First-principles data

Within r2SCAN meta-GGA, ZrRh3B in Pm-3m is found to have a Zr 4d projected DOS at the Fermi level (states/eV per Zr atom) of 0.002, a Rh 4d projected DOS at the Fermi level (states/eV per Rh atom) of 0.015 and a B 2p projected DOS at the Fermi level (states/eV per B atom) of 0.008.
Within r2SCAN meta-GGA, SrAuSn4 in Cmcm is found to have a Sr 4d projected DOS at the Fermi level (states/eV per Sr atom) of 0.27, an Au 5d projected DOS at the Fermi level (states/eV per Au atom) of 0.099, a Sn 5s projected DOS at the Fermi level (states/eV per Sn atom) of 0.077 and a Sn 5p projected DOS at the Fermi level (states/eV per Sn atom) of 0.42.